Computed values

According to ωB97M-V/SMD//B3LYP-D4 with no outer waters and a literature proton hydration energy, the aqueous half-reaction [Cu(C10H8N2)(H2O)4]²⁺ + e⁻ ⇌ [Cu(C10H8N2)(H2O)2]⁺ + 2 H2O (ligand, in any protonation state: 2,2′-bipyridine) (remark: this method missed its lab check; the method's mean absolute error on like measurements is 0.49 V) has a standard reduction potential vs. SHE of 0.43 V.